DFT results

The recoil ejection of Ga from the surface of restructured bare β-Ga2O3(010) surface (kick 25° from the outward normal at a random open azimuth to the Ga atom with 4 Ga-O bonds to the surface, 0.29 Å below the highest atom, 1.37 nm² cell at 0 K, single trajectory after a 15.52 eV recoil) was studied in r²SCAN molecular dynamics, where its restoring force F acting on the recoiling Ga atom at 82.35 fs equals 1.26 eV/Å, its restoring force F acting on the recoiling Ga atom at 99.75 fs equals 1.09 eV/Å, its restoring force F acting on the recoiling Ga atom at 118.31 fs equals 0.66 eV/Å and its restoring force F acting on the recoiling Ga atom at 137.75 fs equals 0.27 eV/Å.
Within r²SCAN molecular dynamics, the recoil ejection of Ga from the surface of bare GaP(110) (kick along the outward normal to the Ga atom, which has 3 Ga-P bonds to the surface and lies 0.60 Å below the highest atom, 1.25 nm² cell at 0 K, one trajectory after a recoil of 7.103 eV) is found to have a restoring force F acting on the recoiling Ga atom at 109.97 fs of 1.11 eV/Å, a restoring force F acting on the recoiling Ga atom at 134.38 fs of 0.91 eV/Å and a restoring force F acting on the recoiling Ga atom at 159.42 fs of 0.70 eV/Å.